DFT-r2SCAN run on Sn3ZnSr2 (space group P6_3/mmc) finished: formation energy = -0.62 eV/atom
DFT-r2SCAN run on MgCo2S4 (space group Fd-3m) finished: formation energy = -0.78 eV/atom
r²SCAN+rVV10 run on MgBaRb2Br6 (space group P2_1/c) finished: formation energy = -2.04 eV/atom
DFT-r2SCAN run on In5ZnHf6 (space group Cmmm) finished: formation energy = -0.24 eV/atom
DFT-r2SCAN run on Sc2HfCu3 (space group Cmmm) finished: formation energy = -0.20 eV/atom
DFT-r2SCAN run on Y2Ni3RhGe4 (space group P-4m2) finished: formation energy = -0.77 eV/atom
DFT-r2SCAN run on Cu2ScYSi2 (space group P-3m1) finished: formation energy = -0.70 eV/atom
r²SCAN+rVV10 run on C19H15F3N2 (space group P-1) finished: formation energy = -0.15 eV/atom
DFT-r2SCAN run on InZnON (space group Pmc2_1) finished: formation energy = -0.82 eV/atom
DFT-r2SCAN run on TmHfF7 (space group P21) finished: formation energy = -4.28 eV/atom
DFT-r2SCAN run on In6PtBa2 (space group P-3m1) finished: formation energy = -0.55 eV/atom
DFT-r2SCAN run on InZr (space group I4_1/amd) finished: formation energy = -0.39 eV/atom
DFT-r2SCAN run on SnZnCa (space group P6_3mc) finished: formation energy = -0.59 eV/atom
DFT-r2SCAN run on TiNiKS3 (space group P2_1/m) finished: formation energy = -1.31 eV/atom
DFT-r2SCAN run on CdCeK2O4 (space group P2/m) finished: formation energy = -2.27 eV/atom
DFT-r2SCAN run on Rh5CuAl4 (space group P4/mmm) finished: formation energy = -0.95 eV/atom
DFT-r2SCAN run on In6Ho11Si4 (space group I4/mmm) finished: formation energy = -0.73 eV/atom
DFT-r2SCAN run on InK3F6 (space group Pn-3) finished: formation energy = -2.98 eV/atom
DFT-r2SCAN run on Sc2V4Si3C3 (space group C2/c) finished: formation energy = -0.68 eV/atom
DFT-r2SCAN run on IrNaCs3O6 (space group R-3c) finished: formation energy = -1.28 eV/atom
DFT-r2SCAN run on Cu3Er2RbSe5 (space group Cmcm) finished: formation energy = -1.31 eV/atom
r²SCAN+rVV10 run on InY6As2Se3 (space group C2/m) finished: formation energy = -1.74 eV/atom
DFT-r2SCAN run on Ta2TiZnBa4O12 (space group I4_1/amd) finished: formation energy = -3.18 eV/atom
DFT-r2SCAN run on CuCoSc3 (space group Fmmm) finished: formation energy = -0.17 eV/atom